Relaxed structures from a DFT study of the etch step (*NH)2(*O)Si(OH) + HF(g) + HF(g) → (*NH)2SiF(OH) + *OH + HF(g) (HF breaking the Si-O back bond, with a second HF as the proton's relay) on amorphous Si2N2O with 1.7 NH2, 3.4 OH and 3.4 NH per nm²

They can include metastable forms, forms that only their symmetry keeps from distorting, and reference structures, such as a clean host or a free molecule. Many lattices were held, and may come from another functional. Learned potentials proposed many of the starting structures, and made any amorphous part.

A slab (24 H, 38 N, 18 O and 35 Si atoms), relaxed in r2SCAN+rVV10 with the first 43 atoms held:
115
Lattice="10.922 0 0 0.0679 10.7905 0 0 0 27.5" pbc="T T F"
H 0.708 9.594 6
H 10.115 7.177 6.79
N 0.896 10.101 6.853
H 7.609 5.787 6.981
H 4.85 7.588 7.139
H 3.106 3.447 7.18
H 0.412 4.178 7.151
H 6.426 8.573 7.28
H 3.903 5.499 7.486
H 7.761 3.693 7.649
O 9.733 1.228 7.785
H 4.053 0.94 7.923
N 7.094 8.241 7.956
Si 10.594 10.637 7.956
N 2.712 3.195 8.079
Si 4.576 6.609 8.206
Si 7.427 6.565 8.23
Si 10.137 7.73 8.165
N 9.49 9.339 8.226
N 7.232 0.273 8.261
Si 1.631 9.395 8.302
H 3.095 9.39 8.338
N 7.762 3.069 8.437
Si 1.142 3.917 8.402
H 6.286 0.528 8.525
Si 8.35 1.501 8.583
N 0.922 7.84 8.628
Si 3.59 1.934 8.909
Si 7.85 9.495 8.861
N 6.018 6.035 9.082
N 8.939 6.819 9.06
N 0.775 10.541 9.269
N 3.588 7.161 9.469
O 0.424 2.97 9.571
N 1.164 5.246 9.554
Si 1.85 6.815 9.665
O 4.874 2.335 9.835
O 2.588 1.441 10.069
Si 8.107 3.356 10.133
N 8.503 1.684 10.305
N 9.365 4.446 10.44
Si 9.002 6.091 10.548
Si 0.161 4.258 10.594
Si 1.458 0.439 10.608
N 7.653 9.66 10.61
Si 6.163 5.466 10.729
N 6.687 3.828 10.954
Si 3.831 7.171 11.188
Si 7.767 0.539 11.257
Si 5.567 2.568 11.288
O 10.336 6.609 11.291
N 2.1 7.253 11.347
O 2.45 10.031 11.269
N 7.523 6.309 11.39
O 4.795 5.886 11.497
N 0.433 1.04 11.887
N 6.267 1.113 11.973
O 4.388 8.367 12.142
Si 1.802 8.778 12.066
N 0.132 9.108 12.073
O 4.59 3.364 12.29
N 0.416 4.022 12.321
Si 7.958 9.209 12.316
N 8.797 10.728 12.538
Si 10.422 7.64 12.554
Si 10.465 10.613 12.681
Si 0.829 2.422 12.865
Si 8.006 6.412 13.033
N 8.822 7.916 12.972
N 2.447 2.236 13.331
Si 5.91 0.172 13.441
N 6.623 9.331 13.4
Si 3.683 3.373 13.6
Si 10.74 5.074 13.718
N 0.36 6.742 13.705
N 2.304 8.674 13.717
Si 3.976 8.973 13.657
N 4.297 10.681 13.737
N 8.979 5.156 13.764
O 3.198 4.823 14.107
O 10.894 2.148 14.258
N 6.862 6.456 14.285
O 10.716 10.469 14.312
Si 3.242 1.126 14.405
O 6.585 0.961 14.723
Si 6.438 8.097 14.689
O 6.816 3.681 14.799
Si 1.373 7.668 14.779
N 4.381 2.412 14.87
Si 7.678 5.057 14.98
N 4.771 8.219 14.953
N 0.625 4.562 15.142
Si 0.332 0.881 15.225
Si 6.034 2.364 15.36
H 4.243 7.474 15.408
N 2.015 0.666 15.508
Si 2.256 5.009 15.463
H 10.789 9.091 15.517
H 0.342 3.687 15.553
N 2.357 6.677 15.78
O 0.514 8.484 15.905
O 7.392 8.468 15.974
H 7.439 9.407 16.176
H 2.275 10.709 16.169
H 3.38 3.389 16.444
H 9.548 1.058 16.646
N 8.033 5.259 16.62
O 10.509 0.997 16.659
O 2.825 4.141 16.712
H 2.203 6.909 16.757
H 8.424 6.15 16.899
N 6.363 2.305 17.033
H 8.439 4.501 17.15
H 6.002 1.542 17.587
H 6.297 3.171 17.552
